Simulation summary

Formula & Symmetry & Case & Functional & Remark & Largest shift of a host atom [Å] \\
\hline
In5AlN5As & P3m1 & In(i)^{×} defect, 36-atom host supercell & r²SCAN & - & 2.446 \\
La3CrAlS7 & P6_3 & O(i)^{×} defect, 24-atom host supercell & r²SCAN & - & 0.616 \\
Pt9CuIn2 & P4/mmm & C(i)^{×} defect, 24-atom host supercell & r²SCAN & - & 0.130 \\
Mn3Sn2S2 & R-3m & neutral Mn vacancy, 28-atom cell & GGA-PBEsol & - & 0.220 \\
RbNaCuAs & P2_1/m & Xe(i)^{×} defect, 32-atom host supercell & r²SCAN & - & 0.706 \\
ZnP2O4H4 & Pmma & P(i)^{×} defect, 44-atom host supercell & r2SCAN+D3(BJ) & - & 1.476 \\
ZrMoN2 & R-3 & neutral Mo vacancy (site 2 of 2), 48-atom cell & r²SCAN & doubtful: a reported test of magnetic order or of stability may not show what is said of it & 0.318 \\
SrMg6Al2 & P4/mmm & B(i)^{×} defect, 72-atom host supercell & r²SCAN & - & 0.268 \\
K3ZrTa2O9 & P-3m1 & O(i)^{×} defect, 45-atom host supercell & r²SCAN & - & 0.660 \\
Ga6N5P & R3 & V(Ga)^{×} defect (site 1 of 4), 24-atom host supercell & r²SCAN & - & 1.954 \\
Ca3UO6 & R-3 & H(i)^{×} defect, 40-atom host supercell & GGA-PBEsol & - & 0.316 \\
ordered Hf0.75Ti0.25Se2 & R-3m & O(i)^{×} defect, 24-atom host supercell & r2SCAN+D3(BJ) & - & 2.429 \\
ZrSe2Br2 & P-1 & Se(i)^{×} defect, 30-atom host supercell & r2SCAN+D3(BJ) & - & 1.658 \\
LaPt4Ge12 & Im-3 & neutral C interstitial, 34-atom cell & r²SCAN & - & 0.637 \\
Y3Cu2Ga7 & R-3m & B(i)^{×} defect, 48-atom host supercell & r²SCAN & - & 0.633 \\
NbW3Mo2C3 & P3m1 & C(i)^{×} defect, 36-atom host supercell & r²SCAN & - & 0.165 \\